First-principles data

PBEsol gives CoGe₂ (space group No. 64) (-1.5% equibiaxial strain in (100)) a volume per atom of 13.7 Å³ per atom.
PBEsol gives Ag2PSe4 (space group I-42m) (remark: doubtful: it relaxed to a cell whose proportions differ from the given one's by over 8%) a volume per atom of 26.4 Å³ per atom.